Simulation summary

Within OFR2, osmium incorporated on the iron sublattice in ScFeAl₅ [P4/mmm, #123] (1 in 4) is found to have a ΔE_sub of -0.52 eV.

Within DFT (PBEsol), platinum incorporated on the nickel sublattice (4-fold site) in Ca₂Ni₃ZnSi₄ [C222, #21] (1 in 9) is found to have a ΔE_sub of -0.95 eV.

Within DFT (PBEsol), nitrogen incorporated on the oxygen sublattice in La₂Cd₂PSbO₂ [P4mm, #99] (1 in 8) is found to have a ΔE_sub of 3.97 eV.

Br substituting for S (site 1 of 2) in a sheet of ZrTiSnS6 (1 in 24) was studied in DFT (PBEsol), where its ΔE_sub equals -0.74 eV.

Phosphorus incorporated on the selenium sublattice in Bi₃SeS₃ [P2₁/m, #11] (1 in 4) was studied in HSE06 hybrid DFT (remark: doubtful), where its ΔE_sub equals 0.42 eV.

Nickel incorporated on the cobalt sublattice in YTi₂Co₂ [I4/mmm, #139] (1 in 10) was studied in rMS-RPBEl (remark: doubtful: it includes the strain energy of another functional's geometry), where its ΔE_sub equals -0.20 eV.

Zr substituting for Sc in BaSc2Pt2 [I4/mmm] (1 in 10) was studied in PET-OMAD-S (machine-learned potential), where its ΔE_sub equals 0.42 eV.

Selenium incorporated on the phosphorus sublattice (9-fold site) in YbRh₆P₄ [P3, #143] (1 in 12) was studied in HSE06 hybrid DFT, where its ΔE_sub equals 2.21 eV.